* ruthenium (10-10) surface, bare before adsorption, with 1.1 × 10¹⁴ S atoms/cm² adsorbed, 0.92 nm² cell: rev-vdW-DF2//r²SCAN+rVV10 (remark: r2SCAN+rVV10 missed its lab check on level shifts; r2SCAN+rVV10's magnetism here may be an artefact) surface work function 5.01 eV, change in work function from the unmodified surface 0.00 eV